Simulation summary

When intermetallic CoPt3Ni2 (No. 12) (+1.5% (001) biaxial strain) is calculated with EAM (force field), the average volume per atom is 12.9 Å^3/atom.
When intermetallic TiVFe2 (No. 123) is calculated with DFT (PBEsol), the near-Fermi-level density of states (DOS, window half-width ≈ 0.2 eV) is 0.941 states/eV per atom, the mean Fermi velocity ⟨v_F⟩ is 2.492 10⁵ m/s, the spin polarization P close to the Fermi level is 58.54 % and the maximum site-projected spin moment is 0.511 Bohr magnetons.
When HGaO2 (No. 205) is calculated with MACE-MPA-0 (machine-learned potential), the energy difference ΔE with respect to the Pmn21 phase is 99.33 meV atom⁻¹.
We ran DFT (PBEsol) on niobium titanium oxide (NbTi3O8) (No. 12) (+1.2% (001) biaxial strain) and found that its distance from Nb to its farthest first-shell neighbor is 2.004 angstrom and its (001) out-of-plane strain is -1.534 %.
When ordered ScIn0.5Ga0.5O3 (No. 164) (ε_[11-20] = -1.5%, uniaxial) is calculated with DFT (PBE), the m_h* (harmonic average over directions) is 0.674 m0, the energy relative to the unstrained structure is 0.642 meV atom⁻¹ and the axial stress under uniaxial loading (tensile positive) is -1.085 GPa.
When lithium titanium aluminum oxide (Li3TiAl2O6) (No. 12) is calculated with DFT (PBEsol) (remark: doubtful), the near-Fermi-level density of states (DOS, window half-width ≈ 0.4 eV) is 0.288 states/eV per atom and the spin polarization P close to the Fermi level is 98.06 %.
We ran MACE-MPA-0 (machine-learned potential) on ordered W0.5Mo0.5N (No. 146) (+2.4% (11-20) biaxial strain) and found that its energy relative to the unstrained structure is 28.38 meV atom⁻¹ and its direction-averaged in-plane stress σ_ip (positive for tension) is 18.20 GPa.
When Li4Co3OF8 (No. 8) is calculated with HSE06 hybrid DFT, the theoretical VBM–CBM gap is 3.83 eV.
We ran PET-OMAD-S (machine-learned potential) on ordered AgCuSe0.5Te0.5 (No. 99) and found that its min. optical phonon freq. at Γ (imag. as negative) is 31.07 1/cm.
When bcc Fe (Im-3m) is calculated with DFT (PBE), the unit-cell edge length a is 2.829 angstrom, the crystal density is 8.194 g cm⁻³ and the average nearest-neighbour interatomic distance is 2.450 angstrom. When it is measured, a = 2.87 Å (approximate) and the density is 7870 kg/m³ (at STP).
When ordered InSe0.5S0.5 (No. 164) is calculated with CHGNet 0.3.0+D3(BJ) (machine-learned potential), the average volume per atom is 27.7 Å^3/atom.
When Na8InHg3Pb4 (P-6m2) is calculated with r2SCAN meta-GGA (remark: doubtful: it includes the strain energy of another functional's geometry), the enthalpy of formation is -0.22 eV/atom.